We ran r2SCAN meta-GGA on AsCMn3 in Cmcm, orthorhombic and found that its calculated band gap is 0.00 eV.
We ran HSE06 hybrid DFT on ClHRb in P2_1/c, monoclinic and found that its calculated band gap is 6.63 eV.